When the B-N interstitial pair in molybdenum [Im-3m] (108-site cell, pair separation 1.56 Å, 3 common host neighbours, B with 6 and N with 4 Mo neighbours) is calculated with PBEsol on rescaled r2SCAN geometries (remark: not checked against measurements; the interaction reaches far, so further shells and periodic images may matter), the binding energy (positive for attraction) is -0.601 eV.